Calculated properties

* amorphous phase of In-Ga-Zn-O with 4:1:1 cation stoichiometry, O atom (bonded to 4 In; 2.99 Å from the defect) at interstitial H (charge -1; as H on metal; nearest metals In at 1.8 Å, In at 2.1 Å, Zn at 3.0 Å, In at 3.1 Å and In at 3.4 Å): HSE06 on r2SCAN geometries (remark: such values missed their lab check; a learned potential made the glass; usually not the lowest form at this charge) C_Q (e²qQ/h) of ¹⁷O 2.71 MHz
* amorphous In-Zn oxide (In:Zn = 2:1), O atom (bonded to 3 In and 1 Zn; 3.96 Å from the defect) at two interstitial H from a split H2 (charge 0; as one H on metal and a hydroxyl; the metals nearest to either H are Zn at 1.6 Å, Zn at 2.4 Å, In at 2.5 Å, Zn at 2.6 Å and In at 2.7 Å): r2SCAN meta-GGA (remark: not checked against measurements; a learned potential made the glass; with the core hole its sign may differ) O 1s binding energy shift without final-state effects, relative to the O average in the defect-free film -0.17 eV, initial-state O 1s core-level binding energy shift relative to the same atom in the defect-free structure -0.05 eV
* O vacancy with 2 added H atoms near the monoclinic HfO2(001)/amorphous SiO2 interface, 5.9 Å from interface 1 in m-HfO2: HISS (remark: one site in one model; its depth differs with its charge; the same calculation in HSE06 missed its lab check) thermodynamic transition level ε(+2/0) referenced to the valence band maximum of monoclinic HfO2 4.78 eV, thermodynamic transition level ε(0/-2) referenced to the valence band maximum of monoclinic HfO2 6.00 eV
* the reaction Ru(C2H5)Cp(CO)2* → RuCp(CO)2* + C2H5* on Ru(10-15) precovered with 8.9 NH per nm², 1.69 nm² cell: harmonic transition-state theory on r2SCAN+rVV10//rev-vdW-DF2 (remark: the same calculation in rev-vdW-DF2 missed its lab check on clean surfaces' barriers; may be too fast, as any rise to the separated fragments isn't counted) log10 of the forward rate constant in s⁻¹ at 200 °C -4.4, log10 of the forward rate constant in s⁻¹ at 300 °C -1.4, log10 of the forward rate constant in s⁻¹ at 400 °C 0.8, log10 of the reactive sticking coefficient at 300 °C, neglecting site blocking by the layer -3.6